Computed values

Calculations on AlTiTaN4 (P21/c) with r2SCAN yield a density ρ of 6.79 g cm⁻³, a formation energy ΔE_cp relative to the most competing phases of 73 meV atom⁻¹ and a cohesive energy per atom of 6.50 eV per atom.
With HSE06, we obtain for monoclinic TeSeO4 (P2_1) a calculated minimum direct band gap of 4.56 eV.
With r2SCAN, we obtain for Ca2Mg3CdNiS7 (R3m) a max. atomic moment of 1.46 μB, a saturation magnetic polarisation J_s of 0.00 T and an energy advantage of parallel spin alignment over the best alternative arrangement of -7.3 meV per magnetic atom.
Calculations on the (321) surface of Sr3Fe4O9 (Im-3) with r2SCAN+U (remark: may be polar) yield a surface energy γ of 1.0 J/m^2.
With r2SCAN+rVV10, we obtain for NaCl-type ScBi a cell volume per atom of 27 A^3/atom.
Calculations on tetragonal Ti2FeIr (P4/mmm) with r2SCAN yield a density ρ of 10.14 g cm⁻³, a formation energy ΔE_cp relative to the most competing phases of 29 meV atom⁻¹, a cohesive energy per atom of 5.93 eV per atom and a total DOS at the Fermi energy of 0.46 per eV per atom.
Calculations on tetragonal CaMnBeP2 (P4/nmm) with r2SCAN yield a density ρ of 3.22 g cm⁻³, a formation energy ΔE_cp relative to the most competing phases of 101 meV atom⁻¹ and a cohesive energy per atom of 4.00 eV per atom.
With r2SCAN, we obtain for La2NbO4 (I-4m2) a max. atomic moment of 0.16 μB, a saturation magnetic polarisation J_s of 0.01 T, a spin polarization ratio at the Fermi energy (absolute value) of 11 % and an energy advantage of parallel spin alignment over the best alternative arrangement of 8 meV per magnetic atom.
With r2SCAN, we obtain for monoclinic ScW2Ge (C2/m) a magnetization M of 0.0 μB per atom.
With PBEsol+DMFT at 600 K with J = 0.6 eV and a fixed double counting, we obtain for MgFeAl2 (Cmcm) (j: 0.6, double counting: fixed, bands: pbesol, kelvin: 600) a DMFT magnetic-ion character of the band-edge states (lesser of the two edge values, 0 if there is no gap or a broad band defines it) of 0.00 %.
With r2SCAN, we obtain for tetragonal Mn2Ru2Al (I4/mmm) a magnetization M of 0.0 μB per atom.
Calculations on monoclinic TaOI2Br (Cm) with HSE06 yield a calculated minimum direct band gap of 2.00 eV.